Calculated properties

Within HSE06, Mg4Al6O12Te (space group I-43m) is found to have a computed band gap of 4.51 eV.

Within HSE06, FeAlO3 (space group R-3) is found to have a computed least direct gap of 3.54 eV, a density of 4.67 g/cm³ and an energy above competing phases of 38 meV/atom.

Within HSE06, CuRhTe4 (space group P21/c) is found to have a computed band gap of 0.00 eV.

Within r2SCAN+rVV10, GdCuZn2 (space group Cmcm) is found to have a largest atomic moment of 7.11 μB, a magnetisation of 1.27 T, a size of the spin polarisation at Fermi level of 18 % and a lead of parallel spins over the best other order of 21 meV per magnetic atom.